Task: estimate the r²SCAN+rVV10 result for Cs3P2I9 (P-3m1).
Answer: net magnetic moment 0.00 μB/atom

Q: What does r²SCAN give for ordered Ba₀.₅Sr₀.₅MoO₃ (Fm3̄m)?
A: The elongation of the equilibrium shape is 1, the flatness of the equilibrium shape is 1, the mean surface energy of the equilibrium shape is 1.407 J/m², the formation energy of a 5 nm particle is -2.494 eV per atom and the sphericity of the equilibrium shape is 0.98.

Q: What does r²SCAN give for Fe₆₅Si₆₃ (Pm3̄m) (remark: the magnetic order is undecided)?
A: The net magnetic moment is 0.04 μB/atom.

Task: estimate the r²SCAN result for the H interstitial in D1a WNi₄ (remark: in a cell of 15 atoms).
Answer: binding energy of one added H atom -0.05 eV and volume that one added H atom takes up 2.3 Å³